We ran HSE06 on palladium at the iridium position (Pd_Ir) (site 1 of 2) in orthorhombic yttrium iridium rhodium boride (Y2Ir4RhB4) in Fmmm (1 of 12 replaced) and found that its average DOS within approximately ±0.4 eV of the Fermi level is 0.244 states/eV per atom.
When Pt10ZnHgAl4 in Immm is calculated with PBEsol, the average DOS within approximately ±0.4 eV of the Fermi level is 0.212 states/eV per atom and the Pt5ZnAl2–Pt5HgAl2 mixing energy (Cmmm endmembers as reference) is 7.405 meV/atom.
When antimony at the germanium position (Sb_Ge) (site 2 of 3) in monoclinic titanium niobium germanide (Ti3Nb3Ge4) in C2 (1 of 12 replaced) is calculated with HISS, the average DOS within approximately ±0.4 eV of the Fermi level is 0.289 states/eV per atom.
When aluminum at the silicon position (Al_Si) (10-fold site) in orthorhombic MoSi2 (molybdenum disilicide) in Pnma (1 of 16 replaced) is calculated with r2SCAN, the average DOS within approximately ±0.4 eV of the Fermi level is 0.155 states/eV per atom.
When orthorhombic Rh-Sn compound Rh3Sn in Fmmm is calculated with LDA, the average DOS within approximately ±0.4 eV of the Fermi level is 1.104 states/eV per atom.
When the (111) face of cubic MnSb2 (manganese diantimonide) in Pa-3 (film thickness 3.7 Å) is calculated with HSE06, the average DOS within approximately ±0.4 eV of the Fermi level is 0.322 states/eV per atom, the DOS spin polarization near E_F is -11.13 % and the max. atomic spin moment m_s is 3.954 μB.
We ran HSE06 on aluminum at the silicon position (Al_Si) (4-fold site) in orthorhombic lanthanum copper zinc silicide (La2Cu4ZnSi3) in C222 (1 of 9 replaced) and found that its average DOS within approximately ±0.4 eV of the Fermi level is 0.345 states/eV per atom.
When a neutral native zinc interstitial (Zn_i) in hexagonal Ba-Zn-Ga compound BaZnGa in P-6m2 (cell size N_atoms = 24) is calculated with WC, the average DOS within approximately ±0.4 eV of the Fermi level is 0.703 states/eV per atom.